## C at the Σ7 (321)[-111] symmetric tilt grain boundary in bcc Mo, 1.08 solute atoms per nm²
r2SCAN results
remark: this method missed its lab check
segregation energy from its most stable site in bulk Mo (negative if bound) (most stable site): -1.85 eV